Computed values

crystal	case	functional	remark	Hf 4f7/2 core ionization energy (relative to the vacuum level of the surface with no adsorbate, calibrated using one experimental peak) [eV]
hydroxylated monoclinic HfO2(-111), with 2.3 terminal OH and 2.3 bridging OH per nm²	surface Hf atom (bonded to 6 O, and to O of the adsorbate; 1.8 Å below the adsorbate-free surface's top heavy atom; one of 2 alike) beside reacted MeSO3H (split into CH3O3S (on Hf) and H (on O)), coverage 0.76 per nm²	HSE06 ΔSCF on r2SCAN+rVV10 geometries	its lab check passed, but had no case like this; its calibration, in a metal, may not carry over; other products may be lower; less sure for a transition metal in a compound	21.45